At the PBEsol level, TiMo (Cmmm) shows a density of states within about 0.2 eV of the Fermi energy of 1.136 states/eV per atom and an average band velocity magnitude at EF of 4.678 10⁵ m/s.

At the PBE level, La3Ru8B6 (Fmmm, no. 69) (+5.4% shear deformation between [100] and [001]) shows a density of states within about 0.4 eV of the Fermi energy of 0.692 states/eV per atom, an E_strain of 9.538 meV per atom and a σ_shear of 4.117 GPa.

According to PBEsol, TiMnS4 (P21/c) has a net magnetic moment μ of 0.4 μB per atom.

According to PBE, InAlS3 (R32) has a calculated minimum direct band gap of 1.485 eV.